Simulation summary

Rh4CuAl3 intermetallic in #166, -0.5% uniaxial strain along [1-100]
functional: SG4
calculated bandgap: 0.00 eV

C7H7NO2Te4 in #14
functional: rVV10
harmonic mean of the directional hole effective masses: 1.320 m₀
Hill shear modulus: 7.38 GPa
isotropic Young's modulus in the Voigt–Reuss–Hill (VRH) scheme: 19.16 GPa
polycrystalline Poisson's ratio ν (Hill average): 0.299

AgZn2GaSe4 (silver zinc gallium selenide) in #6
functional: SG4
ΔHf: -0.46 eV per atom

Pd5Si (palladium silicide) in #65
functional: PET-MAD-S 1.6 (machine-learned potential)
volume per atom: 14.8 A^3/atom

ZrTiN2 in C2, -3% biaxial strain in the (010) plane
functional: HSEsol
calculated bandgap: 0.00 eV

Ag2CuSiTe4 in #121
functional: BLYP
calculated bandgap: 0.00 eV

CoFe7 in Fm-3m
functional: r2SCAN meta-GGA
net magnetization: 2.68 μB per atom

Pb2Sc2O5 (lead scandium oxide) in #123
functional: DFT-LDA
calculated direct band gap: 0.808 eV

In4BP5 in #119
functional: r2SCAN meta-GGA
harmonic mean of the directional hole effective masses: 0.177 m₀
Hill shear modulus: 34.95 GPa
isotropic Young's modulus in the Voigt–Reuss–Hill (VRH) scheme: 91.09 GPa
C11: 129.8 GPa
C12: 35.19 GPa

C10H7Br2NO3S in #2
functional: rVV10
ΔHf: -0.29 eV per atom

VClBr3 in Pmn21
functional: r2SCAN+D3(BJ)
longest Cl–neighbour distance in the first coordination sphere: 2.138 Å

Cs6TeSO8F2 in F-43m
functional: r2SCAN meta-GGA
remark: doubtful
harmonic mean of the directional hole effective masses: 4.116 m₀

C5H5NO3S in P21/c, at 3 GPa
functional: HSE03
remark: doubtful
harmonic mean of the directional hole effective masses: 4.909 m₀

Au8Ag in I4/mmm
functional: PET-OMAD-S (machine-learned potential)
remark: without LO-TO splitting
top zone-centre optical mode: 140 1/cm

K2TaNbO6 in Cm
functional: HSE06 hybrid DFT
remark: doubtful: it includes the strain energy of another functional's geometry
ΔHf: -2.71 eV per atom

Pd5Ag intermetallic in #12, -1% biaxial strain in the (001) plane
functional: HSE06 hybrid DFT
electronic DOS in a window of about ±0.2 eV centered on the Fermi energy: 1.126 states/eV per atom

Ti3Ru in Fm-3m, at 10 GPa
functional: r2SCAN meta-GGA
volume per atom: 14.9 A^3/atom

Mg3Cd2BeSe6 (magnesium cadmium beryllium selenide) in #156
functional: DFT-LDA
volume per atom: 24.4 A^3/atom

YTiZrIr2 intermetallic in #119
functional: r2SCAN meta-GGA
electronic DOS in a window of about ±0.2 eV centered on the Fermi energy: 0.812 states/eV per atom

ScZr2In3 in Cmmm, -1.2% biaxial strain in the (010) plane
functional: r2SCAN meta-GGA
lattice parameter a: 4.410 Å
unit cell dimension b: 13.57 Å
lattice constant c: 4.357 Å
ρ: 7.284 g/cm3
mean nearest-neighbor separation: 3.100 Å
d_min(Sc–first shell): 3.100 Å

8H-SiC in P63mc, -0.8% biaxial strain in the (11-20) plane
functional: HSE06 hybrid DFT
conduction-band effective mass: 0.37 m₀
experiment: unstrained SiC (phase not stated): electron mass = 0.6 m_e (mean value)

LaSO in Cmce
functional: TASK
photon energy at which the absorption coefficient reaches 10 μm⁻¹: 4.306 eV
R at 589 nm: 14.74 %
RI at 589 nm: 2.246
absorption index k at 589 nm: 0.000
RI at 193 nm: 2.256
absorption index k at 193 nm: 0.766

VFe4AlSi2 (vanadium iron aluminum silicide) in #160, R3m order with 25% unlike pairs
functional: vdW-DF2
remark: doubtful: it includes the strain energy of another functional's geometry
ΔHf: -0.23 eV per atom

CuZrF6 (copper zirconium fluoride) in #163
functional: HSE06 hybrid DFT
max. atomic spin moment ms: 0.886 μB